Crystal	System	Functional	Remark	Classical capture barrier from the configuration-coordinate curves (electron capture at charge 0) [eV]	Marcus capture barrier (electron capture at charge 0) [eV]
baddeleyite-type hafnia	nitrogen at the oxygen position, O site with 3 Hf ligands, mean bond length 2.08 Å, net spin moment 1 μB when the charge is 0 and 0 μB when it is -1, metastable geometry at charge -1	r²SCAN	one charge is never the lowest (negative U); such barriers missed their lab check, and real ones can be far lower	1.06	1.04